Computed values

ωB97M-V/SMD//B3LYP-D4 gives the first transition state in the aqueous oxidation of the Si-Si bond of SiHF2-SiH3 (a cluster model of silicon) by H2SO5 (3 further explicit waters, etchant at 1 mol/L, its parts already together, multistep oxidation; at this point: Si-O forms and H transfer) a Si-Si Wiberg bond order (bond to the leaving group) of 0.90, an intrinsic atomic orbital charge on the central Si of 1.32 e, an intrinsic atomic orbital charge on the leaving Si of 0.31 e and a Si-O Wiberg bond order (forming bond) of 0.37.
ωB97M-V/SMD//B3LYP-D4 predicts that the second intermediate in the aqueous cleavage of the Si-Si bond of SiF3-SiH(SiH3)2 (a cluster model of silicon) by water (3 further explicit waters, in pure water, associative path; at this point: adduct) has a Si-Si Wiberg bond order (bond to the leaving group) of 0.82, an intrinsic atomic orbital charge on the central Si of 1.67 e and an intrinsic atomic orbital charge on the leaving Si of -0.08 e.
ωB97M-V/SMD//B3LYP-D4 predicts that the second transition state in the aqueous oxidation of the Si-Si bond of Si(OH)3-Si(SiH3)2GeH3 (a cluster model of SiGe) by HO2⁻ (3 further explicit waters, etchant at 1 mol/L, multistep oxidation; at this point: Si-O forms, Si-Si breaks, O-O breaks and 2 H transfers) has a Si-Si Wiberg bond order (bond to the leaving group) of 0.57, an intrinsic atomic orbital charge on the central Si of 1.66 e and an intrinsic atomic orbital charge on the leaving Si of -0.17 e.
ωB97M-V/SMD//B3LYP-D4 gives the first transition state in the aqueous oxidation of the Si-Si bond of SiH3-SiH3 (a cluster model of silicon) by HO2⁻ (2 further explicit waters, etchant at 1 mol/L, multistep oxidation; at this point: Si-O forms) a Si-Si Wiberg bond order (bond to the leaving group) of 0.99, an intrinsic atomic orbital charge on the central Si of 0.36 e and an intrinsic atomic orbital charge on the leaving Si of 0.45 e.
ωB97M-V/SMD//B3LYP-D4 predicts that the second transition state in the aqueous oxidation of the Si-Si bond of Si(OH)3-SiH2CH3 (a cluster model of carbon-doped silicon) by peracetic acid (3 further explicit waters, etchant at 1 mol/L, multistep oxidation; at this point: H transfer) has a Si-Si Wiberg bond order (bond to the leaving group) of 0.83, an intrinsic atomic orbital charge on the central Si of 1.50 e and an intrinsic atomic orbital charge on the leaving Si of 0.53 e.
ωB97M-V/SMD//B3LYP-D4 predicts that the first intermediate in the aqueous cleavage of the Si-Si bond of SiF3-Si(SiH3)2GeH3 (a cluster model of SiGe) by HF2⁻ (3 further explicit waters, etchant at 1 mol/L, associative path; at this point: adduct) has a Si-Si Wiberg bond order (bond to the leaving group) of 0.86, an intrinsic atomic orbital charge on the central Si of 1.73 e and an intrinsic atomic orbital charge on the leaving Si of -0.24 e.